Compound  Space group  Theory  Result
HfTiAl2  P4/mmm  DFT-r2SCAN  colour CIELAB (L*) 75; colour CIELAB (a*) 1; colour CIELAB (b*) 2; colour CIELAB (C*) 3
LiSc2TaO6  R3, No. 146  DFT-r2SCAN  volume 11.5 Å³ per atom
Zr3Ti2Ga3  P6_3/mcm, No. 193  DFT-r2SCAN  permittivity at 633 nm (ε1) 3.0; permittivity at 633 nm (ε2) 22
Bi2CuIrO8  Cmmm, No. 65  DFT-r2SCAN  sizes of spin moments (with spin-orbit coupling, Cu) 0.56 μB; sizes of spin moments (with spin-orbit coupling, Ir) 0.54 μB; net spin moment (with spin-orbit coupling) 1.98 μB per formula unit